Computed values

When initially bare rutile TiO2(110), after replacing 1.7 O per nm² by S (1.15 nm² cell) is calculated with r2SCAN+rVV10 (remark: from a provisional projection; sensitive to the slab's thickness), the S-Ti ICOHP (avg.), added S attached to 3 Ti is -3.17 eV and the ICOBI-derived mean bond order of S–Ti bonds formed by added S having 3 Ti in the first coordination shell is 0.67.